First-principles data

| Compound | Space group | Case | Method | Result |
|---|---|---|---|---|
| Ba2Cu2Cd2S5 | C2/m | +1% [001] uniaxial strain | r²SCAN | static εr 14.7 |
| Cs3TaSeTe3 | R3m | - | N12 | directional harmonic mean hole mass ⟨1/mh*⟩⁻¹ 1.198 m_e |